C32H30Cl2N6Pd (C2) by r²SCAN+rVV10 -> mean Bader charge (N) -0.56 e, mean Bader charge (H) 0.07 e, mean Bader charge (Pd) 0.54 e, mean Bader charge (C) 0.06 e, mean Bader charge (Cl) -0.65 e
Hf₂Zr₃N₄ (P3̄m1) by DFT (r2SCAN) -> mean Bader charge (Hf) 2.13 e, mean Bader charge (N) -1.97 e
RbK₂LiH₄ (Cmcm) by DFT (r2SCAN) -> mean Bader charge (Rb) 0.79 e, mean Bader charge (K) 0.78 e, mean Bader charge (Li) 0.87 e, mean Bader charge (H) -0.80 e
VMoNi (P4/nmm) by DFT (r2SCAN) -> mean Bader charge (V) 0.92 e, mean Bader charge (Mo) -0.28 e, mean Bader charge (Ni) -0.64 e
SrRuPdSn₂ (P4/nmm) by DFT (r2SCAN) -> mean Bader charge (Sr) 1.42 e, mean Bader charge (Ru) -0.74 e, mean Bader charge (Pd) -0.97 e, mean Bader charge (Sn) 0.14 e
NiZnGe (F4̄3m) by DFT (r2SCAN) -> mean Bader charge (Ni) -0.41 e, mean Bader charge (Zn) 0.39 e, mean Bader charge (Ge) 0.02 e
ZrMnAl₅ (P4/mmm) by DFT (r2SCAN) -> mean Bader charge (Zr) 1.04 e, mean Bader charge (Mn) -2.73 e, mean Bader charge (Al) 0.34 e
Ac₂O₂S (P3̄m1) by DFT (r2SCAN) -> mean Bader charge (Ac) 2.18 e, mean Bader charge (O) -1.46 e, mean Bader charge (S) -1.44 e